DFT results

formula	symmetry	case	experiment	theory	remark	result
calcium dicarbide-II	-	-	-	DD-RSH-CAM	-	theoretical smallest direct gap 5.191 eV
rhombohedral MnIrBr₆	R3̄	-	-	r2SCAN+rVV10	-	net magnetic moment 0.00 μB per atom
L12 PtNi₃	-	+1% biaxial strain in the (001) plane	-	DFT-PBEsol	without LO-TO splitting	highest zone-center phonon frequency 263 cm⁻¹
Y2CuZnAs2O2	P-4m2	+2.4% biaxial strain in the (110) plane	-	DFT-r2SCAN	-	volume 17.3 Å³ per atom
monoclinic La₂YF₃At₆	Cm	-	-	r2SCAN+D3(BJ)	-	hole mass (harmonic mean over directions) 0.528 m_e; highest zone-centre vibration of the computed cell 267.6 cm⁻¹; energy of mixing from LaFAt2 and YFAt2 in the R3m structure 4.087 meV/atom
In4Ga3AlSb8	P-4m2	-	-	DFT-PBEsol	-	shear modulus (Hill average) 23.65 GPa; Young's modulus (Hill average) 60.66 GPa; elastic constant C11 80.86 GPa; elastic constant C12 23.17 GPa; elastic constant C13 35.44 GPa; elastic constant C33 68.42 GPa
monoclinic Ag₂LuGaSe₂Te₂	C2	-	-	B3PW91	-	theoretical band gap 2.03 eV
hexagonal Lu₄SnN₂S	P6̄m2	-	-	vdW-DF2	-	formation energy -1.46 eV per atom
CaO	P63mc	-	CaO (halite, Fm-3m): density 3.35 g/cm³ (calculated from molar volume)	r2SCAN+rVV10	-	density 2.890 g/cm³; mean distance to the nearest neighbour 2.260 Å; lattice constant a 3.912 Å; lattice constant c 9.724 Å; mean distance from the Ca site to its 4 nearest neighbours 2.282 Å
Sc2InN3	P-3m1	-	-	mBEEF	-	volume 11.9 Å³ per atom
BaOsAsO6	P312	-	-	PBEsol+SOC	not the ground state	density of states within about 0.2 eV of the Fermi level 0.309 states/eV per atom; largest spin moment on one atom 1.283 μB; largest orbital moment on one atom, in size 0.250 μB
Cu4As	I4/m	-	-	HSE12	-	lowest optical phonon at the zone centre (negative if imaginary) 102.8 cm⁻¹